orthorhombic CoFeLiO4 (Imma)
functional: r²SCAN+U
average Bader volume per Li atom: 3.0 Å³
average Bader volume per Co atom: 7.2 Å³
average Bader volume per Fe atom: 6.7 Å³
average Bader volume per O atom: 11.8 Å³

tetragonal BaGePRh2 (I4mm)
functional: r²SCAN
average Bader volume per Ba atom: 26.5 Å³
average Bader volume per Rh atom: 18.3 Å³
average Bader volume per Ge atom: 21.6 Å³
average Bader volume per P atom: 19.6 Å³

orthorhombic Br3IK4 (Cmmm)
functional: r²SCAN+rVV10
average Bader volume per K atom: 22.2 Å³
average Bader volume per I atom: 58.8 Å³
average Bader volume per Br atom: 49.2 Å³

tetragonal Mg30O32TiZn (P4/mmm)
functional: r²SCAN+U
average Bader volume per Mg atom: 4.5 Å³
average Bader volume per Zn atom: 8.5 Å³
average Bader volume per Ti atom: 9.6 Å³
average Bader volume per O atom: 14.0 Å³